Computed values

compound  symmetry  theory  shear modulus [GPa]  Young's modulus [GPa]
Er$_2$HfS$_5$  C2/m, monoclinic  r²SCAN  27  68